Simulation summary

amorphous multicomponent oxide with In, Ga and Zn cations in a mole ratio of 3:1:2, In atom (bonded to 6 O at 2.08 to 2.36 Å), melt-quench model no. 5, without defects by r2SCAN meta-GGA (remark: such values missed their lab check, which had only other elements; a learned potential made the glass) -> ¹¹⁵In C_Q -163 MHz, EFG asymmetry parameter η 0.47
Si<sub>0.5</sub>Ge<sub>0.5</sub>(100)(2×1) with one H per dimer atom, etch step H(g) → H (on the site's own Si), with the surface's Ge-Si parted (the first reaction of H• near the Si-Ge dimer bond of (*Ge)(*GeH)(*Si)SiH), one Si at the site coordinated before the step to H at 1.49 Å, Si at 2.36 Å and Ge at 2.40 and 2.45 Å, 1.22 nm² simulation cell by r2SCAN+rVV10 (remark: one random arrangement of the alloy) -> new Si–H bond length in the product 1.50 angstrom
reaction CF<sub>2</sub>BrCF<sub>2</sub>Br(g) + e⁻ → CF<sub>2</sub>BrCFBr⁺(g) + F⁻(g) + e⁻, parent molecule: 1,2-dibromotetrafluoroethane by CCSD(T)//ωB97X-D3(BJ) (remark: not checked against measurements) -> 0 K thermochemical threshold energy 10.04 eV
aqueous reaction of water with the Al<sub>2</sub>O<sub>3</sub> model cluster Al(OH)F(H<sub>2</sub>O)-OAl(OH)<sub>2</sub>(H<sub>2</sub>O) that breaks the Al–O bond, model with 3 extra explicit waters, bond hydrolysis in pure water by PBE0-D3(BJ)/SMD//B3LYP-D4 (remark: this method missed its lab check; the change with temperature is unreliable; the metal has fewer neighbors than in many solids, so may react far more easily than its film; the metal may hold too few waters; ωB97M-V's barriers on metals are below measured ones; forms with a further bridge, which can be much lower, were left out) -> log₁₀(k<sub>TST</sub>/s⁻¹) per bond (pure H₂O, 80 °C) 8.0, log₁₀(k<sub>TST</sub>/s⁻¹) per bond (pure H₂O, 160 °C) 7.8
one Sc dopant at a first-layer Ir lattice site of the Ir(111) slab by r2SCAN+rVV10 on rescaled rev-vdW-DF2 geometries (remark: the same calculation in rev-vdW-DF2 missed its lab check on pure metals) -> substitution energy of Sc for Ir relative to bulk Sc and bulk Ir -2.99 eV, segregation energy relative to the equivalent site 4.4 Å below the surface (negative if this site is favored) -0.75 eV
methyl-terminated amorphous SiO<sub>2</sub> with residual OH (2.8 Si-CH<sub>3</sub> and 1.4 OH per nm²), a model of SiOCH, reaction O-H* + SiMe2(tBu)(NMe2) → O-SiMe2(tBu)* + HNMe2 (SiMe2(tBu)(NMe2) = (tert-butyl)(dimethylamino)dimethylsilane), A = 1.45 nm² per cell by ωB97M-V//r2SCAN+rVV10 (remark: not checked against measurements; one patch of a glass that a learned potential made; the slab may have a lower form) -> energy change of reaction from isolated reactants to adsorbed products -1.52 eV, reaction energy between isolated reactants and isolated products -1.08 eV, product desorption energy 0.44 eV
beta-Si3N4 (space group P63/m), Al on Si's site, in its lowest form at each charge by HSE06 hybrid DFT (remark: the supercell may bias an open shell's anisotropy; not checked against measurements) -> Fermi level above E<sub>V</sub> at which the stable charge state changes between 0 and -1, for a hydrostatic volume change of -1.5% 0.585 eV, Fermi level above E<sub>V</sub> at which the stable charge state changes between 0 and -1, for a hydrostatic volume change of +1.5% 0.598 eV, (0/-1) charge transition level above the VBM at -2% biaxial strain in the (001) plane 0.456 eV, (0/-1) charge transition level above the VBM at +2% biaxial strain in the (001) plane 0.752 eV, ε(0/-1) − E<sub>VBM</sub> for the lowest-energy orientation under [100] uniaxial stress at -1% strain 0.575 eV, ε(0/-1) − E<sub>VBM</sub> for the lowest-energy orientation under [100] uniaxial stress at +1% strain 0.615 eV
cubic AlP, Si<sub>i</sub> defect, charge state +2, free-carrier scattering neglected, defect concentration 1 × 10²⁰ cm⁻³ by HSE06 (partly with r2SCAN force constants) + T-matrix and Boltzmann transport (remark: the same calculation in r2SCAN missed its lab check on dopants that give free carriers; the defect's scattering is probably a little low; rough, as an atom is too loosely held to be harmonic) -> κ<sub>L</sub> reduction at 300 K 63 %, additional thermal resistivity at 300 K 16 m K/kW
free-standing (111) slab of monoclinic (P21/c) ZrO<sub>2</sub> with 8 cation layers, unpassivated by r2SCAN+rVV10 (remark: not checked against measurements) -> tensile (+) or compressive (−) surface stress along the cell's 7.33 Å axis 4.41 N/m, surface stress f<sub>⊥</sub> (perpendicular to the 7.33 Å cell edge, positive for tension) 1.79 N/m, surface shear stress magnitude along the 7.33 Å cell vector 1.37 N/m
Ta (space group Im-3m), Na on Ta's site by RPBE on r2SCAN geometries (remark: not checked against measurements) -> dissolution energy of Na, referenced to bulk Na 3.36 eV
reaction Co(iPr-dad)* → Co* + iPr-dad* on Si-terminated CoSi2(111), iPr-dad: 1,4-diisopropyl-1,4-diazabutadiene by rev-vdW-DF2 (remark: this method missed its lab check; the saddle has no imaginary mode on a rigid slab; the surface itself rearranges; a much lower path may exist; DFT didn't follow the whole path) -> energy barrier for the surface reaction from the adsorbed initial state 1.36 eV
a shorted capacitor of polar (Pca21) Hf0.5Zr0.5O2 (001) between Mo(110) electrodes, 8 cation planes thick, ordered alloy, bcc Mo strained to fit the film, abrupt single-domain model, polarization counted from cubic fluorite by TASK on r2SCAN+rVV10 geometries (remark: the same calculation in r2SCAN+rVV10 missed its lab check; includes any change in the interface's bonding) -> ferroelectric modulation of the electron barrier height (polarisation away from minus towards the electrode) 0.22 eV